RPBE run on Sn/Ir(111) (single adatom, B step, triangular microfacet) (remark: the same calculation in r2SCAN+rVV10 missed its lab check on barriers) finished: upper-terrace surface diffusion activation energy, hop mechanism = 0.122 eV, migration barrier along the step bottom, by hopping = 0.369 eV, energy barrier for an adatom at the upper step edge to hop down to the lower terrace = 0.381 eV, Schwoebel barrier for hopping over the step edge (descent saddle less terrace saddle) = 0.163 eV
r2SCAN+rVV10 run on lone Au adatom at a square-microfaceted A step on Ag(111) (remark: this method missed its lab check on barriers) finished: upper-terrace surface diffusion activation energy, hop mechanism = 0.080 eV, migration barrier along the step bottom, by hopping = 0.356 eV, energy barrier for an adatom at the upper step edge to hop down to the lower terrace = 0.427 eV, Schwoebel barrier for hopping over the step edge (descent saddle less terrace saddle) = 0.319 eV, step-edge exchange barrier for downward transport, referenced to the adatom at the upper edge = 0.199 eV, ES barrier for descent by exchange, E_saddle(step) − E_saddle(terrace) = 0.091 eV